Computed values

## Σ9 (111)/(-1-15)[1-10] asymmetric tilt grain boundary in diamond-cubic Ge
r²SCAN results
r_void,max (void center to nearest nucleus): 2.97 Å

## Σ21 (541)[-111] symmetric tilt grain boundary in bcc Mo
r²SCAN results
r_void,max (void center to nearest nucleus): 2.02 Å

## Σ33 (714)[11-2] symmetric tilt grain boundary in rock-salt TiN
r²SCAN results
r_void,max (void center to nearest nucleus): 2.15 Å

## (415̄1) twin in WC-type TaN
r²SCAN results
remark: a lower structure may exist
r_void,max (void center to nearest nucleus): 2.16 Å

## the Σ3 (55-1)/(117)[1-10] asymmetric tilt grain boundary in CsCl-type RuAl
r²SCAN results
r_void,max (void center to nearest nucleus): 2.10 Å

## Si-rich antiphase boundary on (0 0 1) with displacement vector 1/3[0 0 -1] in C11b WSi2
r²SCAN results
circumradius of the largest empty Delaunay sphere through the nuclei: 1.74 Å

## Σ = 25 (534) symmetric tilt boundary with a [112̄] tilt axis in fcc Ir
r²SCAN results
r_void,max (void center to nearest nucleus): 2.20 Å

## diamond-structure C asymmetric tilt GB (Σ = 3, GB planes (551̄) and (117), tilt axis [11̄0])
r²SCAN results
remark: the boundary was relaxed in a higher electronic state
r_void,max (void center to nearest nucleus): 1.89 Å

## the asymmetric 78° grain boundary (-7 -4 5)/(-8 -1 -5) in θ-CuAl2
r²SCAN results
circumradius of the largest empty Delaunay sphere through the nuclei: 2.25 Å

## the (211) twin boundary in rutile TiO2
r²SCAN results
remark: may depend on the cell's size
r_void,max (void center to nearest nucleus): 2.00 Å

## Au (fcc) Σ=3 asymmetric tilt boundary, GB planes (441)/(225), rotation axis [11̄0]
r²SCAN results
r_void,max (void center to nearest nucleus): 2.21 Å

## the Σ17 (410)[001] symmetric tilt grain boundary in fcc Al
r²SCAN results
r_void,max (void center to nearest nucleus): 2.30 Å

## Σ59(553)[11̄0] symmetric tilt GB in fcc Ag
r²SCAN results
r_void,max (void center to nearest nucleus): 2.34 Å

## the asymmetric 105° grain boundary (3 -1 -4)/(-1 -5 4) in C54 TiSi2, with a the shortest axis and c the longest
r²SCAN results
circumradius of the largest empty Delaunay sphere through the nuclei: 2.27 Å

## Σ5 (210)[001] symmetric tilt grain boundary in rock-salt TaC
r²SCAN results
r_void,max (void center to nearest nucleus): 2.49 Å

## diamond-structure Si asymmetric tilt GB (Σ = 3, GB planes (111̄) and (1̄1̄5), tilt axis [11̄0])
r²SCAN results
remark: a lower structure may exist
r_void,max (void center to nearest nucleus): 3.03 Å

## Σ59 (553)[1-10] symmetric tilt grain boundary in fluorite CoSi2
r²SCAN results
remark: may include another fault beside the boundary; a lower structure may exist; may depend on the cell's size
r_void,max (void center to nearest nucleus): 2.47 Å

## Σ31 (7-32)[11-2] symmetric tilt grain boundary in bcc Ta
r²SCAN results
r_void,max (void center to nearest nucleus): 2.16 Å

## Cu (fcc) Σ=3 asymmetric tilt boundary, GB planes (557̄)/(1̄1̄3), rotation axis [11̄0]
r²SCAN results
remark: may depend on the cell's size
r_void,max (void center to nearest nucleus): 1.92 Å

## asymmetric 14.6° tilt grain boundary about [0001], (5 -9 4 0)/(1 -3 2 0) in hcp Ru
r²SCAN results
circumradius of the largest empty Delaunay sphere through the nuclei: 2.04 Å

## asymmetric 60° grain boundary (3 1 -12)/(0 0 1) in D023 Al3Zr
r²SCAN results
circumradius of the largest empty Delaunay sphere through the nuclei: 2.32 Å

## Σ25 (430)[001] symmetric tilt grain boundary in CsCl-type NiAl
r²SCAN results
remark: may depend on the cell's size
r_void,max (void center to nearest nucleus): 2.12 Å

## the asymmetric 41° grain boundary (1 -1 3)/(-2 -3 4) in MnP-type RhSi
r²SCAN results
circumradius of the largest empty Delaunay sphere through the nuclei: 2.31 Å

## Σ5 (310)[001] symmetric tilt grain boundary in rock-salt HfN
r²SCAN results
remark: a lower structure may exist
r_void,max (void center to nearest nucleus): 2.25 Å

## (314̄3) twin boundary in hcp rhenium
r²SCAN results
r_void,max (void center to nearest nucleus): 2.03 Å

## the (22-43)[1-100] symmetric tilt grain boundary in hcp Hf
r²SCAN results
r_void,max (void center to nearest nucleus): 2.26 Å

## the asymmetric 27.8° grain boundary (2 -8 7)/(-10 4 1) (Σ13) in L12 Al3Li
r²SCAN results
circumradius of the largest empty Delaunay sphere through the nuclei: 2.26 Å

## the Σ17 (530)[001] symmetric tilt grain boundary in bcc Nb
r²SCAN results
remark: may depend on the cell's size
r_void,max (void center to nearest nucleus): 2.08 Å

## (303̄4) twin in WC-type MoP
r²SCAN results
r_void,max (void center to nearest nucleus): 2.14 Å

## the (102)[010] symmetric tilt grain boundary in C11b MoSi2
r²SCAN results
remark: a lower structure may exist
r_void,max (void center to nearest nucleus): 2.15 Å

## Σ59 (7-13)[11-2] symmetric tilt grain boundary in rock-salt MgO
r²SCAN results
r_void,max (void center to nearest nucleus): 2.92 Å

## monoclinic HfO₂ with a (021) twin boundary
r²SCAN results
r_void,max (void center to nearest nucleus): 2.10 Å